Computed values

compound  symmetry  system  method  result
Hg2OCl  P-1  -  mBEEF  calculated widest gap near the Fermi level 2.080 eV; calculated gap between filled and empty levels 2.080 eV
Mg6MnO8  Fm-3m, cubic  neutral vacancy on the O sublattice (V_O) (5-fold site), simulation box of 30 atoms  DD-RSH-CAM  calculated widest gap near the Fermi level 2.398 eV; calculated gap between filled and empty levels 2.398 eV; net spin moment of the cell 6 μB; largest spin moment on one atom 3.482 μB
SiSb4Te7  P-3m1, trigonal  P substitutional on Te (P_Te) (site 4 of 4), 1 of 28 replaced  DFT-HSE06  calculated widest gap near the Fermi level 0.436 eV; calculated gap between filled and empty levels 0.000 eV
Rb2CaMgSb2  P-4m2, tetragonal  neutral antisite Mg on the Ca sublattice (Mg_Ca), simulation box of 24 atoms  GW (G0W0@HSE06)  calculated widest gap near the Fermi level 1.986 eV; calculated gap between filled and empty levels 1.986 eV